DFT results

* Sc6InBAl4N12 (Cm): r2SCAN mean distance d_avg of the 4 nearest atoms from the B site 1.739 angstrom
* monoclinic Ga3B3P2Sb4 (Cm): r2SCAN mean distance d_avg of the 4 nearest atoms from the B site 2.217 angstrom